Within r²SCAN, tetragonal Mo4V5 [I4/mmm, tetragonal] is found to have a shear modulus of 54.3 GPa, a Young's modulus of 151 GPa, a Poisson ratio of 0.39, a density of 8.30 g/cm³, a hydrostatic bulk modulus of 228 GPa and a universal anisotropy index of 2.1. Within r²SCAN, rhombohedral Al7Ag2Y2La [R-3m, rhombohedral] is found to have a field gradient Vzz (Ag) of -3.55 ×10²¹ V/m² and a field gradient's asymmetry (Ag) of 0.00. monoclinic PuAgTlCl5 [C2/c, monoclinic] was studied in r2SCAN+U, where its nearest neighbours (Ag–Cl) equals 2.57 Å, its nearest neighbours (Pu–Cl) equals 2.71 Å and its nearest neighbours (Tl–Cl) equals 3.15 Å. Within HSE, tetragonal HfCs4Te4 [I-42m, tetragonal] is found to have a calculated band gap of 3.10 eV. CrNi4Pt7 [P-1] was studied in r²SCAN, where its sizes of spin moments (with spin-orbit coupling, Cr) equals 3.05 μB, its sizes of spin moments (with spin-orbit coupling, Ni) equals 0.88 μB, its sizes of spin moments (with spin-orbit coupling, Pt) equals 0.27 μB and its net spin moment (with spin-orbit coupling) equals 1.80 μB per formula unit. Within r²SCAN, hexagonal MgK6O4 [P63mc, hexagonal] is found to have a distance to the next valence band of 0.08 eV. La2SeS2 [Cmc21] was studied in r2SCAN + spin-orbit coupling, where its r2SCAN gap with the coupling equals 0.93 eV. Within r²SCAN, tetragonal Sn9Y2Sr [P4/mmm, tetragonal] is found to have a mean interband ε2 from 800 to 2500 nm of 60. Within r²SCAN, monoclinic OsLi5O6 [C2/m, monoclinic] is found to have a bulk over shear modulus of 1.37, a longitudinal sound speed of 5.98 km/s, a transverse sound speed of 3.64 km/s, a mean sound speed of 4.02 km/s, a Debye temperature of 585 K and a minimum lattice thermal conductivity of 1.8 W/(m K). MgMnPt4Ga2 [C2/m] was studied in r²SCAN, where its log moment slope with log volume equals 0.33 and its hydrostatic bulk modulus equals 173 GPa. orthorhombic Zr4GeN2 [Cmcm, orthorhombic] was studied in r²SCAN, where its unscreened plasma energy of free electrons equals 3.03 eV, its least unscreened plasma energy over polarisations equals 2.36 eV, its lowest plasmon equals 17.62 eV, its plasmonic quality −ε1/ε2 at 633 nm equals 0.05, its sunlight absorbed by an opaque piece equals 44 % and its daylight through a 10 nm film equals 29 %. Within r²SCAN, monoclinic HfLi2O3 [C2/c, monoclinic] is found to have an elastic constant (C11) of 155 GPa, an elastic constant (C12) of 62.3 GPa, an elastic constant (C13) of 52.8 GPa, an elastic constant (C22) of 278 GPa, an elastic constant (C23) of 90.4 GPa and an elastic constant (C33) of 331 GPa. orthorhombic Y2SrTe4 [Pnma, orthorhombic] was studied in r2SCAN+rVV10, where its electrons per atom (filled shells, Y 4d) equals 1.8, its electrons per atom (filled shells, Te 5s) equals 1.7, its band centre from the valence band top (filled shells, Te 5s) equals -10.50 eV, its electrons per atom (filled shells, Te 5p) equals 4.8 and its band centre from the valence band top (filled shells, Te 5p) equals -2.08 eV. Within r2SCAN+rVV10, monoclinic Na2KRbI4 [P2/m, monoclinic] is found to have an energy above hull of 16 meV/atom, a cohesive energy of 2.80 eV/atom, a density of 3.62 g/cm³ and a formation energy with spin-orbit coupling of -1.557 eV/atom. orthorhombic Co9Cu3O16 [C222, orthorhombic] was studied in r2SCAN+U shifted to the HSE06 gap, where its calculated onset above band gap equals 0.01 eV, its onset of direct absorption at 10 per μm equals 2.97 eV, its direct absorption at 589 nm equals 0.00 per μm and its efficiency of an ideal solar cell 0.5 μm thick by direct absorption equals 12.9 %. Within r²SCAN, monoclinic PtRh6W [C2/m, monoclinic] is found to have an elastic constant (C46) of 5.0 GPa.